Computed values

Crystal  Symmetry  Case  Theory  Remark  Result
Mg3Ga2Si3N8  P-4, no. 81  Sn_Ga defect (site 1 of 2), substituted fraction x = 1/4  MACE-MPA-0+D3(BJ) (machine-learned potential)  -  energy of substitution 1.25 eV
hexagonal gallium monosulfide  -  Bi_S defect, substituted fraction x = 1/16  PET-OMat-S+D3(BJ) (machine-learned potential)  -  energy of substitution 2.83 eV
In8GaBi2 (010) surface  Immm, no. 71  8.0 Å thick  PET-OMAD-S (machine-learned potential)  -  surface formation energy 0.38 J m⁻²
Mg3Y3IrCuZn  P3, no. 143  C_i⁰ defect, cell size N_atoms = 27  DFT-PBEsol  -  electronic DOS in a window of about ±0.4 eV centered on the Fermi energy 0.701 states/eV per atom
Ta2W9Mo  P-3m1  -  SOGGA  doubtful: it includes the strain energy of another functional's geometry  E_form -0.06 eV per atom
Sc3NiPtCu3  P-62c, no. 190  -  DFT-PBEsol  -  electronic DOS in a window of about ±0.4 eV centered on the Fermi energy 0.719 states/eV per atom; energy of mixing ΔE_mix (reference states: Sc3Ni2Cu3 and Sc3Pt2Cu3, both in space group P-62m) 10.37 meV per atom
NiTeS  -  v_Ni⁰ defect in a sheet, 36-atom cell, chemical potentials of the pure elements  r²SCAN+rVV10  -  formation enthalpy 1.14 eV
BaI4 (100) surface  P-1, no. 2  5.7 Å thick  DFT-r2SCAN  -  avg. NN distance rNN 3.084 Å; slab thickness between the outermost nuclei 4.649 Å; shortest interatomic contact 2.869 Å
ordered Ca4As2.5P0.5  I-4, no. 82  -  DFT (LDA)  -  electronic DOS in a window of about ±0.4 eV centered on the Fermi energy 0.672 states/eV per atom
ScAuSn (10-10) surface  P63mc, no. 186  11.8 Å thick  AM05  doubtful: it includes the strain energy of another functional's geometry  surface formation energy 1.50 J m⁻²
ZrTiSnS6  -  sheet  DFT (LDA)  -  valence band maximum below the vacuum level 6.65 eV
Sc2Ge  P4/nmm, no. 129  -  r²SCAN+rVV10  -  calculated energy gap 0.00 eV